crystal, system, method, remark, stable charge state across the a-InGa3Zn2O8 band gap [e]
V_O near the a-HfO2/a-InGa3Zn2O8 interface, 0.7 Å into the amorphous InGa3Zn2O8 from interface 2, r2SCAN, one site in one model; shallow levels aren't counted; a lower structure may be missing, 2
V_O near the a-Al2O3/a-InGa3Zn2O8 interface, "4.2 Å into the amorphous Al2O3 from interface 1, at a site bonded to 4 Al", HSE06, one site in one model; shallow levels aren't counted; a lower structure may be missing, 2